Calculated properties

Co11Nb13Ge12 (Pm), neutral V_{Nb}, Nb-rich conditions by r²SCAN -> defect formation energy -0.2 eV
K3PtO4 (I4/mmm), neutral K vacancy, K-rich by r²SCAN -> defect formation energy 3.6 eV
Ir4BiPb3O14 (Pmma), neutral V_{O}, O-rich conditions by r²SCAN -> defect formation energy 0.2 eV
A15 InNb3, neutral V_{Nb}, Nb-rich conditions by r²SCAN -> defect formation energy 1.9 eV
2H-MoSe2 (P63/mmc), neutral Se vacancy, Se-rich by r²SCAN -> defect formation energy 2.9 eV
BiLi2SbSe4 (R-3m), neutral V_{Sb}, Sb-rich conditions by r2SCAN+rVV10 -> defect formation energy 1.7 eV
PbBi2Te7 (P-3m1), neutral Bi vacancy, Bi-rich by r2SCAN+rVV10 -> defect formation energy 2.1 eV
Li5GaGe2O8 (P21), neutral Ga vacancy, Ga-rich by r²SCAN -> defect formation energy 9.7 eV
AlSi2S (P-3m1), neutral V_{S}, S-rich conditions by HSE06 -> defect formation energy 4.3 eV
Pd2NiTc3 (Pmmn), neutral V_{Ni}, Ni-rich conditions by r²SCAN -> defect formation energy 2.0 eV
Bi2Ba4Te (I-42d), neutral V_{Te}, Te-rich conditions by r2SCAN+rVV10 -> defect formation energy 4.7 eV
Be3GeTe5 (P1), neutral V_{Ge}, Ge-rich conditions by r2SCAN+rVV10 -> defect formation energy 2.1 eV
Sn3Ta7O20 (C2/c), neutral O vacancy, O-rich by r²SCAN -> defect formation energy 5.0 eV
Mn4VN5 (I-4), neutral N vacancy, N-rich by r²SCAN -> defect formation energy 1.4 eV
Ag2HgSnTe4 (I-42m), neutral Hg vacancy, Hg-rich by r2SCAN+rVV10 -> defect formation energy 1.2 eV
MgGaAlO4 (Imma), neutral O vacancy, O-rich by r²SCAN -> defect formation energy 6.1 eV